First-principles data

[PBEsol ΔSCF on r2SCAN+rVV10 geometries] uncovered (0001) face of cobalt, surface Co atom (bonded to 9 Co, and to O of the adsorbate; 0.1 Å above the adsorbate-free surface's top heavy atom; one of 3 alike) beside the adsorbed product of the step MoO2Cl2 → MoO2Cl* + Cl*, surface coverage 1.19 nm⁻² (remark: its lab check passed, but had no case like this; the product may have lower forms; about the mean of a spin-split line): Co 2p3/2 relative binding energy (substrate line set to zero) = -0.18 eV
[PBEsol ΔSCF on r2SCAN+rVV10 geometries] α-cristobalite SiO₂(101) with 4.9 Q³ silanols/nm², Co atom (in CoHO2; bonded to O, and to 2 O of the surface) of the adsorbed product of the step O-Co(C5H5)* + H2O2 → O-Co(OOH)* + CpH (earlier: CoCp2 binds at O-H and loses Cp as CpH), surface coverage 0.61 nm⁻² (remark: not checked against measurements; the product may have lower forms; less sure, as electrons probably drifted into a level that the hole pulls down; about the mean of a spin-split line; functionals disagree widely; less sure for a transition metal in a compound): Co 2p3/2 core-level shift relative to Co bonded to 7 C in gas-phase CpCo(CO)2 = -0.14 eV
[PBEsol ΔSCF on r2SCAN+rVV10 geometries] clean m-ZrO₂(1̄11), Co atom (bonded to 5 C and Co; one of 2 alike) of intact adsorbed dicobalt hexacarbonyl tert-butylacetylene, surface coverage 0.75 nm⁻² (remark: not checked against measurements; at best metastable, as a reacted form is lower; less sure for a transition metal in a compound): core-level Co 2p3/2 binding-energy shift (relative to Co bonded to 5 C and Co in gaseous CCTBA) = -1.50 eV